Simulation summary

With r2SCAN+rVV10//rev-vdW-DF2, we obtain for the reaction Rh(EtCp)(cod)(g) + 81/2 H2O2(g) → Rh(s) + 15 CO2(g) + 51 H2O(g) (cod: 1,5-cyclooctadiene) (remark: this method missed its lab check, putting depositions too far uphill) a reaction energy (electronic) of -129.01 eV, a Gibbs free energy of reaction at 200 °C and 1 bar partial pressure of each gas of -145.99 eV, a Gibbs free energy of reaction at 300 °C and 1 bar partial pressure of each gas of -149.34 eV and a Gibbs free energy of reaction at 400 °C and 1 bar partial pressure of each gas of -152.59 eV.